Computed values

| Formula | Symmetry | System | Theory | Remark | Result |
|---|---|---|---|---|---|
| C on Si's site with added H near the interface of SiO2 on Si(001) (model 3) | - | 3.6 Å into the Si from interface 1 | HSE06 | one site in one model; shallow levels aren't counted | stable charge with the Fermi level at the VBM of Si 0.00 e; stable charge with the Fermi level at the CBM of Si -1 e |
| amorphous phase of In-Ga-Zn-O with 1:4:1 cation stoichiometry | - | Ga atom (bonded to 6 O; 2.66 Å from the defect) at interstitial H (charge -1; as a hydroxyl; nearest metals Ga at 2.3 Å, Ga at 2.5 Å, Ga at 2.5 Å, Ga at 2.6 Å and Ga at 2.7 Å) | LAK on r²SCAN geometries | such values missed their lab check; a learned potential made the glass; it may ionize in a larger cell; metals trap two of the electrons, and in HSE06 such forms are almost never as stable as charge +1 | quadrupole coupling C_Q of ⁷¹Ga 14.3 MHz |
| monolayer SnSe in the SnS structure | - | at -2% strain along the armchair axis with the other axis held, in a form that is relaxed from a start with the two planes slid opposite ways, and the metals close together between the chalcogens, on the polar form's lattice | PBEsol | not checked against measurements; it has no polar well | energy relative to the polar form 354.93 meV per 4-atom cell |
| In-Ga-O in the amorphous phase (In:Ga at. ratio 1:5) | - | O atom (of a hydroxyl; neighbours Ga at 1.91 Å (which has 4 O), Ga at 2.03 Å (5 O); H at 1.005 Å; 1.0 Å from the defect) at interstitial H (charge -1; as a hydroxyl; nearest metals Ga at 2.5 Å, Ga at 2.5 Å, Ga at 2.6 Å, Ga at 2.6 Å and Ga at 2.9 Å) | r²SCAN | not checked against measurements; a learned potential made the glass; metals trap two of the electrons, and in HSE06 such forms are almost never as stable as charge +1; includes a lasting rearrangement of the glass; without the cell's charged background, about 0.2 eV higher per unit of positive charge; with the core hole its sign may differ | initial-state O 1s binding-energy shift (relative to its element's mean in the defect-free film) 0.77 eV; initial-state O 1s binding-energy shift (relative to the same atom without the defect) 0.82 eV |
| fluorinated α-Al$_{2}$O$_{3}$(0001), θ(F) = 10.2 nm⁻² | - | ligand transfer F* + Al(C2H5)3 → C2H5* + AlF(C2H5)2, which hands C2H5 to a top Al atom (originally bonded to 2 O and 2 F), 1.37 nm² supercell | rev-vdW-DF2//r²SCAN+rVV10 | not checked against measurements; the starting site has a lower form | energy of the most strongly bound state found (relative to the separated reactants) -2.32 eV; reaction energy (from the most strongly bound state found to the separated products) 1.78 eV |
| gallium nitride | - | interstitial molybdenum atom, q = +3, S = 3/2, approximate Cs symmetry | PBEsol on HSE06 geometries | - | net spin on all the Ga atoms 0.26 electrons; net spin on all the Mo atoms 1.92 electrons; net spin on all the N atoms 0.82 electrons |
| threefold-coordinated Ge atom with one dangling bond and three Ge neighbours, near the interface between SiO$_{2}$ and Ge(001) | - | 1.1 Å into the Ge from interface 2, total charge 0, reaction: Ge-H → bare Ge + H in a nearby bond | HSE06 + transition-state theory with a kT/h prefactor | one path at one site in one model; the products have a lower arrangement; not checked against measurements | log10 of the zero-point-corrected reverse rate per second (at 125 °C) 6.1; log10 of the zero-point-corrected reverse rate per second (at 400 °C) 9.1 |
| atomic nitrogen on the bare Au(111) surface | - | 0.86 adsorbates per nm² | vdW-DF2 | the real surface's reconstruction is left out | shortest bond from adsorbate N to surface Au 2.11 Å |
| In-Zn-O in the amorphous phase (In:Zn at. ratio 2:1) | - | H atom (neighbours In at 1.79 Å (which has 5 O), In at 2.31 Å (5 O); nearest O at 2.31 and 2.58 Å) at an O vacancy holding two H (charge 0; as two H on metals; the missing O was bonded to 4 In; nearest metals In at 1.9 Å, In at 2.1 Å, In at 2.4 Å, In at 2.6 Å and In at 3.4 Å) | r²SCAN | such values missed their lab check, which had only other elements; a learned potential made the glass | quadrupole coupling C_Q of ²H 0.044 MHz; field-gradient asymmetry η 0.30 |
| Si vacancy near the heterointerface of Si$_{0.5}$Ge$_{0.5}$ coherently grown on Si(001) | - | 4.8 Å on the Si side of interface 1, site bonded to 4 Si atoms | HSE06 | one site in one model | net spin moment (charge state 0) 0.00 μB; shortest distance across the vacancy, Si-Si (charge state 0) 2.95 Å |
| hexagonal germanium dioxide | - | complex formed by fluorine at the oxygen position and an interstitial hydrogen atom, charge 0, C1 symmetry, local vibrational mode: the highest of 3, mainly a stretch of Ge-H | HSE06 at r²SCAN's lattice | - | harmonic wavenumber 2359 cm-1 |
| α-cristobalite SiO$_{2}$(101) with 4.9 single Si-OH groups per nm² | - | etch step (*O)SiF3 + HF(g) + HF(g) → *OH + HF(g) + SiF4(g) (HF breaking the last Si-O back bond, with a second HF as the proton's relay; once the site has reacted with 2 HF), 1.63 nm² supercell | ωB97M-V//r²SCAN+rVV10 | r2SCAN+rVV10 missed its lab check on barriers; a higher saddle may lie on the way; the saddle covers only a later part of the step | activation barrier (from the adsorbed state) 1.40 eV; transition-state energy (relative to the separated reactants) 0.25 eV |
| SiH$_{2}$CH$_{3}$* on Ni/Si-terminated NiSi(111) precovered with 5.2 CH$_{3}$/nm² | - | supercell area of 1.16 nm² | optB88-vdW//rev-vdW-DF2 | the same calculation in rev-vdW-DF2 missed its lab check on clean surfaces | formation energy (against CH4(g), SiH4(g) and H2(g)) -0.09 eV; change in adsorption energy from the clean surface (positive if weaker) 0.66 eV |
| amorphous phase of In-Ga-Zn-O with 2:3:1 cation stoichiometry | - | O atom (bonded to 1 In and 2 Ga; 3.47 Å from the defect) at an O vacancy (charge +2; the missing O was bonded to 1 In and 2 Ga; nearest metals Ga at 1.9 Å, Ga at 2.3 Å, In at 2.5 Å, In at 3.0 Å and Ga at 3.2 Å) | LAK on r²SCAN geometries | such values missed their lab check; a learned potential made the glass | quadrupole coupling C_Q of ¹⁷O 3.80 MHz |
| N dangling bond backed by two Al and one Ga, with the N replaced by S, near the SiO$_{2}$/polar Al$_{0.25}$Ga$_{0.75}$N interfaces | - | 1.0 Å inside Al$_{0.25}$Ga$_{0.75}$N from interface 2, SiO$_{2}$/Al$_{0.25}$Ga$_{0.75}$N on the (000$\bar{1}$) N face | TASK | one site in one model; shallow levels aren't counted | stable charge across the gap of Al0.25Ga0.75N 0.00 e |
| aluminum nitride | - | strontium at the aluminum position, charge +2, spin 3/2, about Cs symmetry, nucleus: Al with 4 N at 1.85 to 1.94 Å, 1.94 Å from the atom with the most spin, mean of 2 alike | r²SCAN on HSE06 geometries | the ground state is unsure | quadrupole coupling eQVzz/h of ²⁷Al 9.04 MHz; net spin on the atom (in its Voronoi cell) -0.003 electrons |
| the gas-phase dissociative ionization e⁻ + SiCl3(OSiMe3) → SiCl3 + OSiMe3⁺ (rearranged) + 2 e⁻ | - | - | CCSD(T)//ωB97X-D3(BJ) | not checked against measurements | thermochemical threshold energy at 0 K 12.02 eV |
| In-Zn-O in the amorphous phase (In:Zn at. ratio 1:2) | - | Zn atom (bonded to 3 O and 1 H; to 4 O without the defect; 1.76 Å from the defect) at an O vacancy with two H 4.3 Å away (charge 0; as two H on metals; the missing O was bonded to 4 In; the metals nearest to the vacant site are In at 2.2 Å, In at 2.7 Å, In at 2.7 Å, In at 2.9 Å and Zn at 3.0 Å) | r²SCAN | such values missed their lab check; a learned potential made the glass; includes a lasting rearrangement of the glass | quadrupole coupling C_Q of ⁶⁷Zn -23.4 MHz; field-gradient asymmetry η 0.55 |
| cation-codoped polar orthorhombic HfO$_{2}$ containing Ca (6.25% of cation sites) and Nb (12.5% of cation sites) | - | zero external stress, random alloy modelled by one Hf$_{26}$Nb$_{4}$Ca$_{2}$O$_{64}$ SQS | r²SCAN | not checked against measurements | mean optical permittivity 4.87 |
| Si on Ga's site with added H near the interface of SiO2 on the polar faces of GaN | - | 3.3 Å into the GaN from interface 1, the Ga face, (0001), of GaN against SiO2 | HISS | one site in one model; its depth differs with its charge; not checked against measurements | binding energy (positive if bound) relative to a free H atom (charge +1 before and after) 0.92 eV |
| cobalt monosilicide | P2$_{1}$3 | diffusion of interstitial sulfur, at the highest-energy saddle point for 3D diffusion, S coordinated by 3 Co and 3 Si | r²SCAN | - | shortest S-Co distance 1.93 Å; shortest S-Si distance 2.06 Å; distance of S from the nearest ideal Co site 1.39 Å; length of S's hop 0.72 Å |
| the aqueous conversion of [Ce(H2PO4)3(H2O)6] (tricapped trigonal prismatic, doublet, ligand bound by 3 phosphoryl O, protonated at phosphoryl O ×6) to [Ce(H2PO4)3(H2O)5] (square antiprismatic, doublet, ligand bound by 3 phosphoryl O, protonated at phosphoryl O ×6) | - | balanced by liquid water; ligand, in any protonation state: phosphate | ωB97M-V/SMD//B3LYP-D4 with no outer waters | not checked against measurements | standard Gibbs energy change at 25 °C 11.9 kJ/mol |
| molybdenum | Im$\bar{3}$m | randomly distributed Sn_Mo substitutional defects, concentration of 6.0 per 100 host sites | PBEsol | - | density of states at the Fermi level 0.57 states/(eV atom) |
| gaseous HiPr-fmd | - | name: N,N'-diisopropylformamidine | binary-encounter-Bethe (BEB) theory on G0W0 levels//ωB97X-D3(BJ) | not checked against measurements | total electron-impact ionization cross section at 70 eV 24.9 Å²; total electron-impact ionization cross section at 100 eV 24.2 Å²; total electron-impact ionization cross section at 200 eV 19.2 Å²; total electron-impact ionization cross section at 500 eV 11.2 Å²; total electron-impact ionization cross section at 1000 eV 6.78 Å² |